Simulation summary

1. YbSbO$_4$ [Cmmm]: HSE06 magnetic moment 0.2 μB per atom
2. NiZrGe [Pnma]: r2SCAN magnetic moment 0.0 μB per atom
3. Ba$_3$P$_2$Se$_8$ [P-3m1]: r²SCAN+rVV10 magnetic moment 0.0 μB per atom
4. Cs3Mo6Se7 [Amm2]: r2SCAN magnetic moment 0.0 μB per atom